Simulation summary

Compound	Space group	Case	Theory	Remark	Result
α-Al2O3	-	C_{i} defect, spin-polarized, total moment 0 μB at charge state +2 and 1 μB at charge state +1, not the lowest-energy structure but a metastable one at charge state +2	HSE06	the same atoms are lower as another defect; one charge is never the lowest (negative U); from an extrapolated curve; such values missed their lab check	energy released on relaxing charge state +1 from the equilibrium geometry of charge state +2 to its own 5.03 eV; electron–phonon coupling strength (Huang–Rhys factor) in charge state +1, from the geometry of charge state +2 85
gaseous VH3	-	name: vanadium trihydride	binary-encounter-Bethe (BEB) theory on Hartree-Fock orbitals with an ωB97M-V threshold	not checked against measurements; its ionization threshold is unsure; Hartree-Fock's electronic state may differ from DFT's	total cross section for ionization by electron impact at 70 eV 5.52 Å²; total cross section for ionization by electron impact at 100 eV 5.22 Å²; total cross section for ionization by electron impact at 200 eV 4.07 Å²; total cross section for ionization by electron impact at 500 eV 2.40 Å²; total cross section for ionization by electron impact at 1000 eV 1.47 Å²
w-AlN	-	P_{Al} defect, q = 0	r²SCAN	-	mean Bader charge on 3 N atoms at 5.0 Å from the defect centre -2.39 e
zb-GaN:Mg,Si with Mg on 25% and Si on 25% of cation sites	-	0 GPa, Ga24Mg12Si12N48 quasirandom supercell, single configuration	r2SCAN+rVV10	-	cell volume divided by the number of cation sites 22.00 Å³
gas-phase ion-pair formation e⁻ + CF3C≡CH → CF3CC⁺ (rearranged) + H⁻ + e⁻	-	parent molecule: 3,3,3-trifluoropropyne	PBE0-D3(BJ)//ωB97X-D3(BJ)	not checked against measurements	thermochemical reaction threshold ΔE(0 K) 15.09 eV
hydroxylated (-111) surface of monoclinic ZrO2, with 4.5 bridging OH groups per nm²	-	reaction O-H* + HfCl4 → O-HfCl3* + HCl, A = 1.33 nm² per cell	ωB97M-V//r2SCAN+rVV10	not checked against measurements	E(adsorbed products) − E(separated reactants) -2.51 eV; reaction energy between isolated reactants and isolated products -2.00 eV; E_des of the gaseous product 0.51 eV
isolated neutral Sb–Ta atom pair	-	head-on approach along the lowest potential curve found, at the stated c.m. energy	scalar-relativistic PBE0	not checked against measurements; lacks spin-orbit coupling, which matters here	distance of closest approach at 1 eV 2.004 Å; distance of closest approach at 3 eV 1.928 Å; distance of closest approach at 10 eV 1.767 Å; distance of closest approach at 30 eV 1.539 Å; distance of closest approach at 100 eV 1.250 Å
Pd in place of one Al atom in the top plane of the Al-terminated RuAl(100) surface	-	-	rev-vdW-DF2	this method missed its lab check on pure metals	substitutional formation energy E_form (Pd supplied by solid palladium, Al removed to solid aluminum) 1.16 eV; ΔE_seg (this site minus the equivalent site at 5.8 Å depth) -1.09 eV
HfSiO4 glass	-	one H2O molecule, diffusion-path bottleneck for a single cell, surrounding ring of 2 Hf, 5 Si and 7 O, nearest atom of the undisturbed glass 1.82 Å from the centre, closest gas–glass pair H–O at 1.77 Å, evaluated at the transition state	r2SCAN+rVV10	a learned potential made the glass; for the intact gas, which may also react with the glass	7th highest harmonic eigenfrequency of the guest with the glass immobilised 300 cm⁻¹; 8th highest harmonic eigenfrequency of the guest with the glass immobilised 230 cm⁻¹
InGaZnO4 in the amorphous phase	-	O atom (bonded to 2 In, 1 Ga and 1 Zn; 2.88 Å from the defect) at interstitial H (charge -1; as H on metal; nearest metals Ga at 1.5 Å, Zn at 2.3 Å, Ga at 2.5 Å, Ga at 2.9 Å and Zn at 3.0 Å)	LAK on r2SCAN geometries	such values missed their lab check; a learned potential made the glass; the structure isn't a minimum in HSE06; usually not the lowest form at this charge	¹⁷O QCC (C_Q) 2.74 MHz
clean (110) surface of molybdenum	-	reaction Ta(NtBu)(NMe2)3 → Ta(NtBu)(NMe2)2* + NMe2* (Ta(NtBu)(NMe2)3 = (tert-butylimido)tris(dimethylamido)tantalum), 1.12 nm² surface unit cell, gas-phase pressure of 10 Pa	transition-state theory on rev-vdW-DF2//r2SCAN+rVV10	this method missed its lab check on sticking probabilities; the product can fall back, so it assumes a further step that takes 1 s	log10(net TOF / s⁻¹) at 150 °C, without competing reactions 4.1; log10(net TOF / s⁻¹) at 250 °C, without competing reactions 4.0; log10(net TOF / s⁻¹) at 350 °C, without competing reactions 3.7; log10(net TOF / s⁻¹) at 450 °C, without competing reactions 3.4
pristine (110) facet of W	-	ordered monolayer of the thiol C8H18S (R-SH → RS* + ½ H2, R = octyl), packing density 4.04 molecules/nm², 2 per supercell	rev-vdW-DF2	this kind of calculation missed its lab check	monolayer thickness (top atom of the uncoated surface to top atom of the molecules, excluding H) 9.5 Å
heavily doped InP (F-43m) with 3.7% substitution of In by Be ([Be] = 7.3×10²⁰ cm⁻³)	-	non-SOC calculation, ordered array of charge-neutral dopants, undoped r2SCAN+rVV10 cell parameters	HSE06 on r2SCAN geometries	this method missed its lab check	blue shift of the absorption edge 0.369 eV; optical m* for p-type carriers 0.507 m₀; bare free-carrier plasmon energy 1.41 eV
a-InGaZnO (In:Ga:Zn = 2:1:2)	-	In atom (neighbours O at 2.08, 2.13, 2.19, 2.26, 2.28 and 2.29 Å; nearest metal Ga at 3.00 Å; 3.1 Å from the defect) at interstitial H (charge +1; as a hydroxyl; nearest metals Ga at 2.3 Å, Ga at 2.3 Å, Zn at 2.7 Å, In at 2.8 Å and Zn at 3.0 Å)	r2SCAN ΔSCF	not checked against measurements; a learned potential made the glass; without the cell's charged background, about 0.2 eV higher per unit of positive charge	E_B(In 3d) − ⟨E_B(In 3d, defect-free film)⟩ -0.09 eV
a-InGaZnO (In:Ga:Zn = 1:4:1)	-	Ga atom (neighbours O at 1.91, 1.94, 1.94, 1.94 and 2.03 Å; nearest metal Ga at 2.87 Å; 2.43 Å from the defect) at an O vacancy (charge +1; the missing O was bonded to 2 Ga; nearest metals Ga at 1.9 Å, Ga at 2.4 Å, Zn at 2.7 Å, Ga at 2.9 Å and Zn at 3.0 Å)	HSE06 on r2SCAN geometries	a learned potential made the glass; this form is never the stable one in HSE06	integrated s spin density within the atom's PAW sphere 0.003 electrons; p-orbital spin population in the atom's PAW sphere 0.006 electrons; d spin density integrated over the atom's PAW sphere 0.004 electrons
zinc-blende SiGe	-	Hg_{Si} defect, chemically ordered alloy, most stable configuration at every charge state	r²SCAN	the spin is unsure; not checked against measurements	relaxation volume of the defect with charge 0 11.0 Å³; dE_f/dε for biaxial strain in the (001) plane, tension positive, q = 0 -75 meV/%; dE_f/dε for uniaxial stress ∥ [110] (ε > 0 in tension, q = 0, min. over orientations) -50 meV/%; strain derivative of the defect formation energy for uniaxial stress along [110] (tensile strain positive), charge state 0, maximum over defect orientations -23 meV/%
the gas-phase ion-pair formation e⁻ + nPr → C2H5⁺ + CH2⁻ + e⁻	-	parent molecule: propyl radical	r2SCAN-D4//ωB97X-D3(BJ)	not checked against measurements	thermochemical reaction threshold ΔE(0 K) 11.69 eV
slab model of the orthorhombic Pca21 HfO2 (011) surface (free-standing, 8 cation layers)	-	polar axis c, with 1 × (O²⁻ added on the positive face and O²⁻ taken off on the negative face) per 37 Å² cell	r2SCAN+rVV10	not checked against measurements; it may have no barrier to the lower form; only metastable	out-of-plane distance between metal-ion layers 7 and 8, numbered from the positively poled face 1.691 Å
NbSi2	P6222	P_{i} defect	RPBE	not checked against measurements	defect formation energy relative to the lowest-energy P site at the Nb-rich limit where a native defect becomes spontaneous 4.25 eV; defect formation energy relative to the lowest-energy P site at the Si-rich limit where a native defect becomes spontaneous 2.17 eV; formation energy above that of the most favorable P site, for chemical potentials at the middle of their allowed range 3.20 eV
interstitial hydrogen near the interface between amorphous SiO2 and amorphous InGaZnO4 in model 2	-	site in a-SiO2 at 4.0 Å from interface no. 2, bound to 1 O in the +1 state and to 1 Si in the -1 state, Fermi energy at the a-InGaZnO4 valence band edge, vs. H2 molecules	r²SCAN	one site in one model; not checked against measurements	ΔH_f (q = 0) 2.26 eV; ΔH_f (q = -1) 3.93 eV
amorphous In-Ga oxide (In:Ga = 1:2)	-	Ga atom (bonded to 5 O; 3.89 Å from the defect) at interstitial H (charge -1; as H on metal; nearest metals Ga at 1.5 Å, Ga at 2.2 Å, Ga at 2.8 Å, Ga at 3.1 Å and Ga at 3.7 Å)	LAK on r2SCAN geometries	such values missed their lab check; a learned potential made the glass; usually not the lowest form at this charge; includes a lasting rearrangement of the glass; the sign means little, as η is near 1	⁷¹Ga NMR quadrupolar coupling parameter C_Q -15.5 MHz
rutile TiO2	P42/mnm	Al on Ti's site next to a vacancy of O, charge +2, spin 1/2, about C1 symmetry, nucleus: Ti with 6 O at 1.80 to 2.20 Å, 2.2 Å from the atom with the most spin	PBEsol on HSE06 geometries	-	isotropic hyperfine parameter a for ⁴⁷Ti 1.75 MHz; dipolar hyperfine constant T for ⁴⁷Ti (A∥ = a_iso + 2T) 0.13 MHz; quadrupole coupling constant eQV_zz/h for titanium-47 14.8 MHz; Voronoi spin population of the atom -0.012 electrons
clean Si(001)-(2×1) surface	-	band of the wag of SiH2 bonded to Ge and Si (mixed with the twist of SiH2 bonded to Ge and Si; one mode per cell) at the reacting site after the step Si2H6(g) → Si2H5* + H* (at the two atoms of one dimer (bare Si and bare Ge)), in-plane cell area of 2.4 nm²	r2SCAN+rVV10	the product may have lower forms	harmonic frequency 641 cm⁻¹
gas-phase reaction NbCl4(hmds) → NbCl4 + hmds	-	hmds: bis(trimethylsilyl)amido	a collision-limit estimate on PBE0-D3(BJ)	not checked against measurements	upper-bound log10 k(p→∞) at 200 °C, with k in s⁻¹ -10.9; upper-bound log10 k(p→∞) at 300 °C, with k in s⁻¹ -5.2; upper-bound log10 k(p→∞) at 400 °C, with k in s⁻¹ -1.2